Computed values

- amorphous Si3N4 surface with 4.3 NH2 nm⁻² and 4.3 NH nm⁻², bis(2,4-dimethylpentadienyl)ruthenium adsorbed on a full inhibitor layer of acetylacetone (enol) (bound by Hacac + NH2* → C5H7O2* + NH3; 3.4 per nm²), less one molecule per cell,, in-plane cell area 1.16 nm²: transition-state theory on rev-vdW-DF2//r2SCAN+rVV10 (remark: not checked against measurements; one patch of a glass that a learned potential made; the slab has a lower form; with estimated vibrations) Arrhenius activation energy of molecular desorption (250 °C) 0.69 eV, log10 of the rate constant of molecular desorption in s⁻¹ (150 °C) 10.7, log10 of the rate constant of molecular desorption in s⁻¹ (250 °C) 12.3